With rev-vdW-DF2, we obtain for Hf(CpH) adsorbed on Hf/N-terminated HfN(100) (remark: some starts fell apart, so it may be short-lived) a d(Hf_ads–N_surf), shortest of 2.16 Å, a d_min(Hf_ads-Hf_surf) of 3.04 Å, a d(C_ads–Hf_surf), shortest of 2.53 Å, a longest Hf-C bond length in the adsorbate of 2.67 Å and a longest intra-adsorbate C-C bond length of 1.55 Å.